Calculated properties

At the r2SCAN+rVV10 level, Sb_Mo (site 2 of 2) in orthorhombic TaMo2TiSe8 (Pmm2) (1/8 substitution) shows a density of states within about 0.4 eV of the Fermi energy of 0.436 states/eV per atom.

According to hybrid DFT (HSE06), neutral V_Se (site 1 of 2) in hexagonal ScSe (P6_3/mmc) (supercell of 32 atoms) has a density of states within about 0.4 eV of the Fermi energy of 0.402 states/eV per atom.

At the DFT (r2SCAN) level, Cl_Se (site 7 of 7) in a sheet of Sn4SSe7 (1/21 substitution) (remark: doubtful) shows a ΔE_sub of -0.75 eV.

According to DFT (r2SCAN), Ge_Al in cubic AlMn (Pm-3m) (1/16 substitution) has a density of states within about 0.4 eV of the Fermi energy of 0.528 states/eV per atom, a spin polarization near E_F of -41.56 %, a total magnetic moment per cell of 51.98 Bohr magnetons and a maximum local spin moment of 3.373 Bohr magnetons.

According to DFT (PBEsol), the (101) surface of Fe4Al3 (I4/mmm) (8.7 Å film) has a net magnetization of 1.18 μB/atom.

According to SevenNet-l3i5 (machine-learned potential), cubic Ni4PtZr (F-43m) has a formation enthalpy of -0.49 eV/atom.

At the hybrid DFT (HSE06) level, the (100) tetragonal SnCdK2S4 surface (I-4) (film 7.2 angstroms in thickness) shows a calculated E_g (direct) of 2.962 eV.

According to DFT (PBEsol), tetragonal PtV7 (I4/mmm) has a density of states within about 0.2 eV of the Fermi energy of 0.718 states/eV per atom, a Voigt–Reuss–Hill shear modulus of 85.49 GPa, a Hill-averaged Young's modulus of 227.2 GPa, an elastic constant C11 of 322.8 GPa, an elastic constant C12 of 189.7 GPa and an elastic constant C13 of 150.0 GPa.

According to hybrid DFT (HSE06), neutral Se_S in monoclinic Y4N2S2Se (C2/m) (vs. pure elements, 27 atoms/cell) (remark: doubtful: it includes the strain energy of another functional's geometry) has a defect formation enthalpy ΔH_f of 0.25 eV.

According to SevenNet-l3i5 (machine-learned potential), tetragonal Ni6GeTe2 (I4mm) has an elastic constant C44 of 27.49 GPa, a VRH Poisson's ratio of 0.372, a polycrystalline longitudinal sound velocity of 4.038 km s⁻¹, a S-wave velocity of the polycrystalline material of 1.825 km s⁻¹ and a Debye characteristic temperature from elastic data of 250.4 K.

According to BEEF-vdW, cubic VCsCl6 (F-43m) has an electron effective mass of 3.23 mₑ.

According to DFT (PBEsol), neutral V_Pt in orthorhombic Pt2Ta (Immm) (27-atom cell, Ta-rich growth conditions) has a defect formation enthalpy ΔH_f of 1.56 eV.

According to rVV10, SnPtS2Se2 (Cm) (remark: doubtful: the gap is so narrow that the bands may be inverted) has a direction-averaged hole mass m_h (harmonic mean) of 0.372 mₑ.

According to mBJ, neutral Ga_As (site 4 of 4) in trigonal Al3GaAs4 (P3m1) (supercell of 32 atoms) (remark: doubtful) has a calculated largest gap near E_F of 0.838 eV. Experiment gives undoped Ga0.25Al0.75As (alloy, F-43m) a band gap of 2.0 eV (300 K, indirect, Schottky barrier photoresponse).

At the MS1 level, Ge_P (site 1 of 6) in rhombohedral Ga3In4P6As (R3m) (1/18 substitution) (remark: doubtful: it includes the strain energy of another functional's geometry) shows a ΔE_sub of 1.21 eV.

According to hybrid DFT (HSE06), La2SnO (P4/nmm) has a calculated E_g of 0.00 eV.

At the hybrid DFT (HSE06) level, the (11-20) surface of Cd2Zn3S2Te3 (R3m) (8.4 Å film) shows an ionization potential of 5.94 eV.

According to DFT (PBEsol), the (110) surface of Hf4C3N (P4/mmm) (6.9 Å film) has a density of states within about 0.2 eV of the Fermi energy of 0.174 states/eV per atom.

At the DFT (r2SCAN) level, a neutral Co vacancy (next to 6 Al and 2 Ti) in TiCo6Al5 (Cmmm) (36-atom cell) shows a density of states within about 0.4 eV of the Fermi energy of 0.479 states/eV per atom.

According to DFT (r2SCAN), monoclinic In2CdS2Se2 (C2) has a lattice parameter a of 8.187 Å, a b-axis length of 11.38 Å and a unit-cell parameter c of 5.811 Å.

At the vdW-DF2 level, the (101) tetragonal AuPd4Sc5 surface (P4/mmm) (film 12.8 angstroms in thickness) (remark: doubtful: it includes the strain energy of another functional's geometry) shows a γ_surf of 1.31 J/m².

At the DFT (PBEsol) level, orthorhombic PtVB (Cmcm) (remark: without LO-TO splitting) shows a highest Γ-point phonon frequency of 910 1/cm.

According to mBEEF, tetragonal Cu5Pt4 (I4/mmm) (remark: doubtful: it includes the strain energy of another functional's geometry) has a formation enthalpy of -0.11 eV/atom.

According to DFT (r2SCAN), the (100) monoclinic Ga3N2P surface (C2) (film 5.1 angstroms in thickness) has a calculated E_g of 1.34 eV.